{"compound": "thermal ALD of RuAl on Al-terminated RuAl(100) from Ru3(CO)12, then Al(N(CH3)2)3, then H2", "system": "doses: 10 Pa for 2 s then 100 Pa for 10 s then 100 Pa for 10 s, with 5 s purges", "method": "a mean-field microkinetic model on rev-vdW-DF2 (worse than guessing on published processes)", "remark": "this model missed its lab check; growth from the precursor alone may be false; the model has no sink for the precursor's carbon, so any that stays limits growth; no growth of RuAl, with solid Al2O3 favoured; that may be false, as this functional puts deposition too far uphill; the co-reactant alone keeps depositing its own metal", "net Al gain per ALD cycle at a substrate temperature of 300 °C [atoms/nm²]": 0.00, "net Ru gain per ALD cycle at a substrate temperature of 300 °C [atoms/nm²]": 0.00}